Simulation summary

Calculations on Ti5NbIr6 in Immm, no. 71 with MACE-MPA-0 (machine-learned potential) yield a frequency of the lowest Γ-point optical mode (negative values denote imaginary frequencies) of 77.28 1/cm.
With GGA-PBEsol, we obtain for CaTi4O8 in R-3m, no. 166 a density of states N(E) averaged over approximately EF ± 0.4 eV of 0.523 states/eV per atom.
With HSE06+D3, we obtain for a 2D sheet of In4S2Se3Te in Pm, no. 6 (2 layers thick) an energy of cleavage of 0.22 J/m2.
Calculations on half-Heusler NaCdAs with HSE yield a theoretical band gap of 0.25 eV.
With PET-OMAD-S (machine-learned potential), we obtain for V5B2C in I4/mcm, no. 140 a B0 of 257 GPa.
Calculations on the (010) surface of Cu2HgSiS3Se in Cm (11.6 Å film) with GGA-PBEsol yield an EA of 4.72 eV.
Calculations on neutral antisite Rh on the Ga sublattice in RhPdGa in I4mm, no. 107 (supercell size: 27 atoms, reference: pure elements) with r2SCAN+SOC yield a defect formation energy of 2.19 eV.
Calculations on the (001) surface of BaPd8P2 in C2/m (15.0 Å film) with HSE yield a theoretical band gap of 0.00 eV.